At the dielectric-dependent r²SCAN hybrid on r²SCAN geometries level, substitutional Nb on the Si site at the interstitial-type Frank partial dislocation in Si (space group Fd-3m) (Burgers vector 1/3⟨111⟩, line along ⟨110⟩, fault plane (111), core structure: 5/7 ring, with every atom fourfold, one defect per 15.4 Å of line) (remark: the same calculation in r2SCAN missed its lab check) shows an E_b to the dislocation (q = 0, E_b > 0 attractive) of 2.19 eV.
According to HSE06 on r²SCAN geometries, Cr on Si's site at the Si core of the Lomer edge dislocation in SiC (space group F-43m) (Burgers vector 1/2⟨110⟩, line along ⟨110⟩, glide plane (001), core structure: 5/7 ring, one defect per 12.3 Å of line) (remark: the same calculation in r2SCAN missed its lab check in Si; the crystal between the cell's cores is strongly sheared) has a dislocation binding energy for a Fermi level 0.34 eV above the valence band maximum, positive if attractive of 0.74 eV and a dislocation binding energy for a Fermi level 2.18 eV above the valence band maximum, positive if attractive of 1.39 eV.